Formula, Case, Method, Share of the mode's kinetic energy (on the defect's N), Share of the mode's kinetic energy (on a Ga 2.01 Å from the defect's N)
hexagonal gallium nitride, "B(Ga)-N(i) complex, charge -1, Cs symmetry, local vibrational mode: the 9th highest of 10, in a phonon gap", r2SCAN, 0.04, 0.03